Compound, Symmetry, Method, Result
CaGaGe₃, P2₁/m, r2SCAN meta-GGA, avg. Bader charge (Ca) 1.40 e; avg. Bader charge (Ga) 0.28 e; avg. Bader charge (Ge) -0.56 e
Tl2TiW3O12, C2, r2SCAN meta-GGA, shortest W–O bond length 1.78 Å; shortest Ti–O bond length 1.92 Å; shortest Tl–O bond length 2.62 Å
AlZr₄N₂S, P6̄m2, r2SCAN meta-GGA, avg. Bader charge (Al) -0.98 e; avg. Bader charge (Zr) 1.60 e; avg. Bader charge (N) -1.98 e; avg. Bader charge (S) -1.47 e
Ca2TeS, P63/mmc, r2SCAN+rVV10, principal EFG component Vzz at the S site -1.44 ×10²¹ V/m²; S quadrupolar asymmetry parameter ηQ 0.00; S NQCC (absolute value) 2.42 MHz; position of the highest-frequency peak in the sulfur NQR spectrum 1.21 MHz
RhCu₂Au, P4/mmm, r2SCAN meta-GGA, theoretical band-gap energy 0.00 eV
Ti2Mn3Si4, Cmce, r2SCAN meta-GGA, avg. Bader charge (Ti) 1.37 e; avg. Bader charge (Mn) -0.11 e; avg. Bader charge (Si) -0.60 e
CsGa₂PaBr₈, P1̄, r2SCAN+rVV10, principal EFG component Vzz at the Cs site 5.47 ×10²¹ V/m²; Cs quadrupolar asymmetry parameter ηQ 0.61; Cs NQCC (absolute value) 0.454 MHz; position of the highest-frequency peak in the cesium NQR spectrum 0.094 MHz; principal EFG component Vzz at the Ga site 8.43 ×10²¹ V/m²; Ga quadrupolar asymmetry parameter ηQ 0.71
Fe₃TeO₈, P2, r2SCAN+U, shortest Fe–O bond length 1.84 Å; shortest Te–O bond length 1.91 Å
NaSbO₂F₂, P2₁/c, r2SCAN meta-GGA, Sb NQCC (absolute value) 115 MHz; position of the highest-frequency peak in the antimony NQR spectrum 32.0 MHz
Ba₂Au₂Sn, C2/c, r2SCAN meta-GGA, "ε″ (interband, 0.5 eV) 51; ε″ (interband, 0.75 eV) 50; ε″ (interband, 1 eV) 34; ε″ (interband, 1.25 eV) 30; ε″ (interband, 1.5 eV) 23; ε″ (interband, 2 eV) 13"
La₄As₂PSe, P2/m, r2SCAN+rVV10, modulus of elasticity in shear 44.8 GPa; Young's modulus E 112 GPa; Poisson's ratio ν 0.25; density ρ 5.91 g/cm3; K 75.2 GPa; universal anisotropy index (5G_V/GR + KV/KR − 6) 1.0
C₂₈H₁₆Cu₂FeN₁₂, P1̄, r2SCAN+rVV10, average electron effective mass 10.00 mₑ